{"compound": "PaZr4Ti2MoSe16", "space_group": "C2/m", "method": "r2SCAN+rVV10", "theoretical density [g/cm^3]": 5.67, "E_hull (compound itself excluded from the hull) [meV/atom]": 45, "cohesive energy [eV per atom]": 5.09}
{"compound": "ordered Sc0.25Al0.75N(010) surface", "space_group": "Cm", "method": "r2SCAN+rVV10", "surface energy γ [J m⁻²]": 2.08}